{"formula": "Mg16NiTi15O48", "sg": "R3", "xc": "r2SCAN", "bulk modulus [GPa]": 178}
{"formula": "LuSc2WRu4(01-18) slab", "sg": "R-3m", "xc": "r2SCAN", "electron work function [eV]": 4.15}
{"formula": "La2ScAlO6", "sg": "R-3", "xc": "r2SCAN", "cell volume per atom [A^3/atom]": 12.1}
{"formula": "B1 scandium phosphide(100) slab", "xc": "r2SCAN", "E_surf [J m-2]": 0.84}